First-principles data

cubic Na3Bi, neutral Bi vacancy, 32-site supercell | TPSS | total spin magnetic moment of the cell 1 Bohr magnetons | highest spin moment of any atom 0.009 Bohr magnetons